Calculated properties

Within r2SCAN+rVV10, wz-Al0.75Sc0.25N with a cation-site La concentration of 8.33% ((0001) film at +1% biaxial strain, one quasi-random Al32Sc12La4N48 cell, single domain) (remark: not checked against measurements) is found to have a piezoelectric constant e33 of 2.48 C/m², a piezoelectric constant e31 of -0.62 C/m², a piezoelectric constant e15 of -0.37 C/m² and a piezoelectric constant e31,f of a clamped film of -1.96 C/m².
wurtzite AlN with Zn on 8.33% of the cation sites and Ti on 8.33% of the cation sites (stress-free, one quasi-random Al40Zn4Ti4N48 cell, single domain) was studied in r2SCAN+rVV10 (remark: not checked against measurements), where its piezoelectric constant e33 equals 1.74 C/m², its piezoelectric constant e31 equals -0.59 C/m², its piezoelectric constant e15 equals -0.27 C/m² and its piezoelectric constant e31,f of a clamped film equals -1.20 C/m².
Within DFT (r2SCAN), ferroelectric Pca21-phase HfO2 with uncompensated V_O (1.56% of O sites) ((001) film at -2% biaxial strain, Hf32O63 cell, single domain, axis 1 the long one and 3 along the polarization as counted from fluorite) (remark: not checked against measurements) is found to have a piezoelectric constant e33 of -0.79 C/m², a piezoelectric constant e31 of -1.00 C/m², a piezoelectric constant e32 of -1.43 C/m², a piezoelectric constant e15 of -0.06 C/m² and a piezoelectric constant e24 of 0.78 C/m².
Within DFT (LDA), wz-AlN with a cation-site In concentration of 16.7% (stress-free, one quasi-random Al40In8N48 cell, single domain) (remark: not checked against measurements) is found to have a piezoelectric constant e33 of 1.45 C/m², a piezoelectric constant e31 of -0.64 C/m², a piezoelectric constant e15 of -0.40 C/m² and a piezoelectric constant e31,f of a clamped film of -1.09 C/m².
polar orthorhombic (Pca21) Hf0.5Zr0.5O2 with Sr on 3.12% of the cation sites and compensating vacancies on 1.56% of the O sites (stress-free, one quasi-random Zr16Hf15SrO63 cell, single domain, axis 1 the long one and 3 along the polarization as counted from fluorite) was studied in DFT (LDA) (remark: not checked against measurements), where its piezoelectric constant e33 equals -1.60 C/m², its piezoelectric constant e31 equals -1.05 C/m², its piezoelectric constant e32 equals -1.61 C/m², its piezoelectric constant e15 equals -0.15 C/m² and its piezoelectric constant e24 equals 0.67 C/m².
Ce-doped o-ZrO2 (Pca2₁) at 6.25% of the cation sites, with the dopants layered in successive adjacent cation planes perpendicular to b (stress-free, Zr30Ce2O64 cell, single domain, axis 1 the long one and 3 along the polarization as counted from fluorite) was studied in DFT (LDA) (remark: not checked against measurements), where its piezoelectric constant e33 equals -2.03 C/m², its piezoelectric constant e31 equals -1.15 C/m², its piezoelectric constant e32 equals -1.76 C/m², its piezoelectric constant e15 equals -0.14 C/m² and its piezoelectric constant e24 equals 0.78 C/m².
BeO (wurtzite, P6_3mc) (stress-free, single domain) was studied in DFT (LDA) (remark: not checked against measurements), where its piezoelectric constant e33 equals 0.45 C/m², its piezoelectric constant e31 equals -0.26 C/m², its piezoelectric constant e15 equals -0.11 C/m² and its piezoelectric constant e31,f of a clamped film equals -0.35 C/m².
Pca2₁ HfO2 with 6.25% In on cation sites, compensated by vacancies on 1.56% of O sites (stress-free, one quasi-random Hf30In2O63 cell, single domain, axis 1 the long one and 3 along the polarization as counted from fluorite) was studied in hybrid DFT (HSE06) (remark: not checked against measurements), where its piezoelectric constant e33 equals -1.11 C/m², its piezoelectric constant e31 equals -1.66 C/m², its piezoelectric constant e32 equals -1.20 C/m², its piezoelectric constant e15 equals -0.22 C/m² and its piezoelectric constant e24 equals 0.51 C/m².
polar orthorhombic HfO2 with Ce substituting for 6.25% of the cations ((111) film at -1% biaxial strain, one quasi-random Hf30Ce2O64 cell, single domain, axis 1 the long one and 3 along the polarization as counted from fluorite) was studied in r2SCAN+rVV10 (remark: not checked against measurements), where its piezoelectric constant e33 equals -1.58 C/m², its piezoelectric constant e31 equals -1.34 C/m², its piezoelectric constant e32 equals -1.45 C/m², its piezoelectric constant e15 equals -0.14 C/m² and its piezoelectric constant e24 equals 0.67 C/m².
wurtzite GaN with Sc on 8.33% of the cation sites ((0001) film at 0% biaxial strain, one quasi-random Ga44Sc4N48 cell, single domain) was studied in DFT (PBEsol) (remark: not checked against measurements), where its piezoelectric constant e33 equals 0.95 C/m², its piezoelectric constant e31 equals -0.46 C/m², its piezoelectric constant e15 equals -0.29 C/m² and its piezoelectric constant e31,f of a clamped film equals -0.75 C/m².
Within DFT (LDA), hexagonal wurtzite Al0.67Sc0.33N having Be on 6.25% of its cation sites and compensating vacancies on 2.08% of its N sites (stress-free, one quasi-random Al29Sc16Be3N47 cell, single domain) (remark: not checked against measurements) is found to have a piezoelectric constant e33 of 2.91 C/m², a piezoelectric constant e31 of -0.75 C/m², a piezoelectric constant e15 of -0.27 C/m² and a piezoelectric constant e31,f of a clamped film of -2.85 C/m².
Pca2₁ HfO2 with 3.12% Mg on cation sites, compensated by vacancies on 1.56% of O sites (stress-free, one quasi-random Hf31MgO63 cell, single domain, axis 1 the long one and 3 along the polarization as counted from fluorite) was studied in DFT (PBEsol) (remark: not checked against measurements), where its piezoelectric constant e33 equals -1.20 C/m², its piezoelectric constant e31 equals -1.41 C/m², its piezoelectric constant e32 equals -1.36 C/m², its piezoelectric constant e15 equals -0.22 C/m² and its piezoelectric constant e24 equals 0.65 C/m².
Pca2₁ ZrO2 with 18.8% Dy on cation sites, compensated by vacancies on 4.69% of O sites (stress-free, one quasi-random Zr26Dy6O61 cell, single domain, axis 1 the long one and 3 along the polarization as counted from fluorite) was studied in r2SCAN+rVV10 (remark: not checked against measurements; the polar phase is strongly distorted; a more distorted form of the stress-free polar phase is lower), where its piezoelectric constant e33 equals -0.21 C/m², its piezoelectric constant e31 equals 0.67 C/m², its piezoelectric constant e32 equals -0.34 C/m², its piezoelectric constant e15 equals 0.23 C/m² and its piezoelectric constant e24 equals 0.81 C/m².
Within DFT (LDA), Mg-Si co-doped wurtzite AlN with 16.7% Mg and 16.7% Si on the cation sites ((0001) film at -3% biaxial strain, one quasi-random Al32Mg8Si8N48 cell, single domain) (remark: not checked against measurements) is found to have a piezoelectric constant e33 of 1.05 C/m², a piezoelectric constant e31 of -0.82 C/m², a piezoelectric constant e15 of -0.59 C/m² and a piezoelectric constant e31,f of a clamped film of -1.10 C/m².
Pca2₁ Hf0.5Zr0.5O2 with 6.25% Ca on cation sites, compensated by vacancies on 3.12% of O sites ((111) film at -2% biaxial strain, one quasi-random Hf15Zr15Ca2O62 cell, single domain, axis 1 the long one and 3 along the polarization as counted from fluorite) was studied in r2SCAN+rVV10 (remark: not checked against measurements), where its piezoelectric constant e33 equals -1.81 C/m², its piezoelectric constant e31 equals -0.60 C/m², its piezoelectric constant e32 equals -1.91 C/m², its piezoelectric constant e15 equals -0.13 C/m² and its piezoelectric constant e24 equals 0.62 C/m².
Within DFT (PBEsol), Pca2₁ Hf0.5Zr0.5O2 with 12.5% La on cation sites, compensated by vacancies on 3.12% of O sites ((001) film at 0% biaxial strain, one quasi-random Hf14Zr14La4O62 cell, single domain, axis 1 the long one and 3 along the polarization as counted from fluorite) (remark: not checked against measurements) is found to have a piezoelectric constant e33 of -0.57 C/m², a piezoelectric constant e31 of -0.57 C/m², a piezoelectric constant e32 of -1.44 C/m², a piezoelectric constant e15 of 0.07 C/m² and a piezoelectric constant e24 of 0.63 C/m².
Within DFT (PBEsol), La- and Ta-codoped o-HfO2 (Pca2₁), La at 6.25% and Ta at 6.25% of the cation sublattice (stress-free, one quasi-random Hf28La2Ta2O64 cell, single domain, axis 1 the long one and 3 along the polarization as counted from fluorite) (remark: not checked against measurements) is found to have a piezoelectric constant e33 of -1.49 C/m², a piezoelectric constant e31 of -1.75 C/m², a piezoelectric constant e32 of -1.39 C/m², a piezoelectric constant e15 of -0.24 C/m² and a piezoelectric constant e24 of 0.71 C/m².
wz-Al0.75Sc0.25N with a cation-site La concentration of 16.7% (stress-free, one quasi-random Al28Sc12La8N48 cell, single domain) was studied in DFT (LDA) (remark: not checked against measurements), where its piezoelectric constant e33 equals 2.26 C/m², its piezoelectric constant e31 equals -0.76 C/m², its piezoelectric constant e15 equals -0.61 C/m² and its piezoelectric constant e31,f of a clamped film equals -2.11 C/m².
Within DFT (PBEsol), wurtzite AlN with substitutional Ti (2.08% of cations) and substitutional C (2.08% of anions) (stress-free, one quasi-random Al47TiCN47 cell, single domain) (remark: not checked against measurements) is found to have a piezoelectric constant e33 of 1.62 C/m², a piezoelectric constant e31 of -0.63 C/m², a piezoelectric constant e15 of -0.32 C/m² and a piezoelectric constant e31,f of a clamped film of -1.14 C/m².
Within DFT (PBEsol), polar orthorhombic ZrO2 (space group Pca2₁) ((011) film at 0% biaxial strain, single domain, axis 1 the long one and 3 along the polarization as counted from fluorite) (remark: not checked against measurements) is found to have a piezoelectric constant e33 of -1.57 C/m², a piezoelectric constant e31 of -1.57 C/m², a piezoelectric constant e32 of -1.81 C/m², a piezoelectric constant e15 of -0.26 C/m² and a piezoelectric constant e24 of 0.78 C/m².
the wurtzite polymorph of Zn0.67Mg0.33O with S substituting for 2.08 of every 100 anions (stress-free, one quasi-random Zn32Mg16O47S cell, single domain) was studied in DFT (r2SCAN) (remark: not checked against measurements), where its piezoelectric constant e33 equals 1.39 C/m², its piezoelectric constant e31 equals -0.62 C/m², its piezoelectric constant e15 equals -0.45 C/m² and its piezoelectric constant e31,f of a clamped film equals -1.36 C/m².
Within DFT (r2SCAN), polar orthorhombic (Pca21) Hf0.5Zr0.5O2 with Al on 12.5% of the cation sites, Ti on 6.25% of the cation sites and compensating vacancies on 3.12% of the O sites (stress-free, one quasi-random Hf13Zr13Al4Ti2O62 cell, single domain, axis 1 the long one and 3 along the polarization as counted from fluorite) (remark: not checked against measurements; the polar phase is strongly distorted; a more distorted form of the stress-free polar phase is lower) is found to have a piezoelectric constant e33 of -2.13 C/m², a piezoelectric constant e31 of -2.39 C/m², a piezoelectric constant e32 of -1.35 C/m², a piezoelectric constant e15 of -0.39 C/m² and a piezoelectric constant e24 of 0.23 C/m².
polar orthorhombic Hf0.5Zr0.5O2 (space group Pca2₁) ((101) film at +1% biaxial strain, one quasi-random Hf16Zr16O64 cell, single domain, axis 1 the long one and 3 along the polarization as counted from fluorite) was studied in r2SCAN+rVV10 (remark: not checked against measurements), where its piezoelectric constant e33 equals -1.47 C/m², its piezoelectric constant e31 equals -1.84 C/m², its piezoelectric constant e32 equals -1.59 C/m², its piezoelectric constant e15 equals -0.26 C/m² and its piezoelectric constant e24 equals 0.71 C/m².
Within DFT (LDA), wz-Al0.67Sc0.33N with a cation-site Y concentration of 12.5% (stress-free, one quasi-random Al26Sc16Y6N48 cell, single domain) (remark: not checked against measurements) is found to have a piezoelectric constant e33 of 3.19 C/m², a piezoelectric constant e31 of -0.88 C/m², a piezoelectric constant e15 of -0.25 C/m² and a piezoelectric constant e31,f of a clamped film of -3.51 C/m².